First-principles data

Crystal & System & Theory & On-site force constant of Sb (in any direction) [eV/Å²] \\
\hline
zinc blende aluminium phosphide & phosphorus-site antimony (SbP), charge state q = 0 & r²SCAN & 12.3 \\